- freestanding (010) film of orthorhombic TiO₂ (brookite, space group Pbca) with a thickness of 4 cation layers, bare slab, Miller indices for a 9.2 × 5.4 × 5.1 Å cell: LDA on r2SCAN+rVV10 geometries (remark: not checked against measurements; these methods wrongly put other TiO2 phases below rutile) energy relative to bulk rutile (P42/mnm) 401.7 meV per cation, E_bulk(parent crystal) − E_bulk(rutile, P42/mnm) -31.7 meV per cation